LAK on r²SCAN geometries run on amorphous InGaZnO4 of low density (5.24 g/cm³), O atom (bonded to 3 In; 3.95 Å from the defect) at interstitial H (charge -1; as a hydroxyl; nearest metals Zn at 2.4 Å, Zn at 2.4 Å, Ga at 2.6 Å, In at 2.9 Å and In at 3.5 Å) (remark: such values missed their lab check; a learned potential made the glass; it may ionize in a larger cell; metals trap two of the electrons, and in HSE06 such forms are almost never as stable as charge +1) finished: quadrupole coupling C_Q of ¹⁷O = 4.15 MHz
transition-state theory on rev-vdW-DF2//r²SCAN+rVV10 run on bare Ru(0001) surface, reaction HfCp(OMe)3 → Hf(C5H5)(OMe)2* + OMe* (HfCp(OMe)3 = (cyclopentadienyl)trimethoxohafnium) at a full inhibitor layer of (dimethylamino)trimethylsilane (bound by SiMe3(NMe2) → SiC5H14N* + ½ H2; 1.9 per nm²), surface cell area 1.57 nm², p = 10 Pa (remark: not checked against measurements; from a constrained structure, not a true saddle; the inhibitors move aside, over an unknown barrier; the product can fall back, so it assumes a further step that takes 1 s; with estimated vibrations) finished: log10 of the net rate per site in s⁻¹, ignoring competing reactions (150 °C) = -18.0, log10 of the net rate per site in s⁻¹, ignoring competing reactions (250 °C) = -18.3, log10 of the net rate per site in s⁻¹, ignoring competing reactions (350 °C) = -18.5
PBEsol ΔSCF on r²SCAN+rVV10 geometries run on dried amorphous SiO2 substrate with exposed, strained silicon sites and 1.4 × 10¹⁴ free OH groups per cm², C atom (in C5H7O2; bonded to 3 H and C; C-C 1.49 Å) of reacted acetylacetone (enol) (split into C5H7O2 (on Si) and H (on O)), adsorbed at a surface density of 0.69 × 10¹⁴ per cm² (remark: not checked against measurements; one small patch, and a learned potential made the glass; the surface is metastable, as it has a lower form; other products may be lower) finished: core-level C 1s binding-energy shift (relative to C bonded to 3 H and C in gaseous Hacac, 1.50 Å from its heavy neighbour) = 0.14 eV
r²SCAN+rVV10 run on bare Mo(110), pivalic acid adsorbed, 1.12 nm² cell finished: shortest distance from the molecule's C to the surface's Mo = 2.17 Å, shortest distance from the molecule's O to the surface's Mo = 2.15 Å, elongation of the molecule's most stretched C-O bond on adsorption = 20 %, net Bader charge of the adsorbed molecule = -1.04 e
CCSD(T)//ωB97X-D3(BJ) run on reaction ScFCl2(g) → ScFCl(g) + Cl(g) (remark: not checked against measurements) finished: bond dissociation energy at 0 K = 5.33 eV
HSE06 (partly with r²SCAN force constants) + T-matrix and Boltzmann transport run on 3C-SiC, Mn on C's site, charge +1, 2 unpaired electrons, Mn relaxed off the site, like an interstitial beside a vacancy, no free-carrier scattering, 1e20 defects/cm³ (remark: the same calculation in r2SCAN missed its lab check on dopants that give free carriers; the defect's scattering is probably a little low; leaves out scattering by the defect's spin or reorientation; may not be converged in the phonon mesh; from a small supercell, whose images affect the defect strongly) finished: lattice thermal conductivity at 200 K = 269 W/(m K), lattice thermal conductivity at 400 K = 151 W/(m K), lattice thermal conductivity at 600 K = 111 W/(m K)
harmonic transition-state theory on rev-vdW-DF2 run on elementary step SiHN(CH3)2* → SiN(CH3)2* + H* on the Ni-terminated (100) surface of δ-Ni2Si (axes b < a < c) (remark: this method missed its lab check on barriers) finished: log10 of the forward rate constant in s⁻¹ (200 °C) = 10.9, log10 of the forward rate constant in s⁻¹ (300 °C) = 11.4, log10 of the forward rate constant in s⁻¹ (400 °C) = 11.7, log10 of the backward rate constant in s⁻¹ (300 °C, per site at unit coverages) = 12.8
HSE06 ΔSCF on r²SCAN+rVV10 geometries run on pristine AlN (10-10) facet, C atom (in C5H7O2; bonded to O and 2 C, and to N of the surface) of reacted acetylacetone (enol) (split into C5H7O2 (on Al and N) and H (on N)), adsorbed at a surface density of 1.08 × 10¹⁴ per cm² (remark: not checked against measurements; other products may be lower) finished: core-level C 1s binding-energy shift (relative to C bonded to O and 2 C in gaseous Hacac, 1.25, 1.43 and 1.50 Å from its heavy neighbours) = -1.45 eV
rev-vdW-DF2//r²SCAN+rVV10 run on bare W(110) surface, full inhibitor layer of octylphosphonic acid (bound by OctPO3H2 → PC8H18O3* + ½ H2), in-plane cell area 1.48 nm², areal density of 5.4 molecules/nm² (remark: r2SCAN+rVV10 missed its lab check on layers' densities and losses; its electronic state is in doubt) finished: mean reaction energy per molecule = -2.91 eV, reaction energy of putting back the most weakly held molecule = -2.52 eV
HISS run on near-interface oxygen vacancy in a-HfO2/a-SiO2, 0.3 Å from interface 1 in a-HfO2, coordinated by 1 Hf and 1 Si (remark: one site in one model; a metastable level in HSE06; the same calculation in HSE06 missed its lab check) finished: transition level above valence band of amorphous HfO2 (+1/0) = 2.93 eV
DD-PBE0 on HSE06 geometries run on diamond cubic elemental silicon (No. 227), As–Pt defect pair (As_Si–Pt_Si), charge -1, spin 1, about C3v symmetry, nucleus: Si with 4 Si at 2.36 Å, 5.93 Å from the atom with the most spin, mean of 6 alike (remark: the ground state is unsure; sensitive to the k-mesh) finished: net spin on the atom (in its Voronoi cell) = 0.035 electrons
rev-vdW-DF2 run on O-transfer step from adsorbed CH3C(O)CHC(O)O to the Cu(111) surface, CH3C(O)CHC(O)O* → CH3C(O)CHCO* + O* finished: C-O distance in the transition state (breaking bond) = 2.48 Å, magnitude of the transition state's imaginary frequency (rigid slab) = 56 cm-1, net Bader charge on the adsorbate in the transition state = -1.02 e, zero-point correction to the forward barrier = -0.06 eV
PBEsol ΔSCF on r²SCAN+rVV10 geometries run on hydroxylated m-HfO2(-111) with terminal and bridging OH coverages of 2.3 and 2.3 nm⁻², O atom (in C3H9HfO3; bonded to C and Hf) of the adsorbed product of the step O-H* + Hf(OMe)4 → O-Hf(OMe)3* + MeOH, adsorbed at a surface density of 0.76 × 10¹⁴ per cm² (remark: its lab check passed, but had no case like this; the product may have lower forms) finished: core-level O 1s binding energy (from the vacuum level of the adsorbate-free surface, calibrated to one measured line) = 536.90 eV, core-level O 1s binding-energy shift (relative to the substrate's own line) = 1.56 eV
r²SCAN + T-matrix and Boltzmann transport run on sapphire (aluminum(III) oxide), As substituting for O (As_O), BTE-RTA, T = 300 K, q = -1, n_def = 1e20 cm⁻³, carrier-phonon scattering not included (remark: this method missed its lab check on dopants that give free carriers; the defect's scattering is probably a little low) finished: phonon frequency (below which 50% of the heat is carried) = 3.9 THz, phonon mean free path (below which 50% of the heat is carried) = 41 nm
PBE0-D3(BJ)//ωB97X-D3(BJ) run on reaction In(SiCl3)Cl2(g) + e⁻ → In(SiCl3)Cl⁺(g) + Cl(g) + 2e⁻ (remark: not checked against measurements) finished: thermochemical threshold energy at 0 K = 10.82 eV